Simulation summary

| Compound | Symmetry | Case | Theory | Remark | Result |
|---|---|---|---|---|---|
| theta-Al2O3 | C2/m | Hf on Al's site next to a vacancy of O, in its lowest form at each charge | DD-r²SCAN | the supercell may bias an open shell's anisotropy; not checked against measurements | rate of change of formation energy with (001) in-plane biaxial tensile strain at charge 0 -169 meV/%; formation energy change per unit tensile strain under [100] uniaxial stress, defect charge 0 -6 meV/% |
| hafnon (HfSiO4) | - | Co_Hf, charge 0, spin 5/2, about Cs symmetry, nucleus: O with 1 Si at 1.63 Å, 1 Co at 2.08 Å and 1 Hf at 2.25 Å, 2.08 Å from the atom with the most spin, mean of 2 alike | HSE06 | - | principal component of A(¹⁷O) with the smallest absolute value -13.2 MHz; intermediate-magnitude principal value of the ¹⁷O hyperfine tensor -15.1 MHz; ¹⁷O principal hyperfine coupling constant (largest in magnitude) -21.9 MHz; core-polarization contribution to the ¹⁷O isotropic hyperfine coupling constant 2.60 MHz |
| gas-phase protolysis MgCp2 + N2H4 → Mg(NH2NH)Cp + CpH | - | - | PBE0-D3(BJ)//ωB97X-D3(BJ) | the same calculation in ωB97M-V missed its lab check on activation energies; the saddle lies below the separated products | enthalpy of activation at 298 K (singlet pathway, from separated reactants) 59.6 kJ/mol |
| 4H-SiC(000-1), with one H on each top C atom, after adsorbing 6.1 H per nm² | - | removal of one surface atom as SiH4(g), 0.98 nm² cell | HSE06//r²SCAN+rVV10 | not checked against measurements; a rebuilt layer, which a real surface needn't reach; an upper bound; on the hexagonally stacked one of this polytype's two terraces | ΔE_removal at the most favorable site found, with any ligands drawn from the surface 3.88 eV |